Cu2NiIr(110) surface [P4mm, no. 99], 7.4 Å slab by PBEsol → density of states within about 0.2 eV of the Fermi level 1.081 states/eV per atom
Al2Fe8Si(100) surface [C2/m, no. 12], 5.0 Å slab by PBEsol → density of states within about 0.2 eV of the Fermi level 0.898 states/eV per atom, spin polarisation near the Fermi level -50.78 %, largest spin moment on one atom 2.514 μB